Computed values

HSE06 gives Sn on Si's site next to a vacancy of O in alpha-quartz SiO2 in P3221 (charge -1, spin 1/2, about C1 symmetry) a sum of O atomic spin populations of 0.32 electrons, a sum of Si atomic spin populations of 0.33 electrons and a sum of Sn atomic spin populations of 0.35 electrons.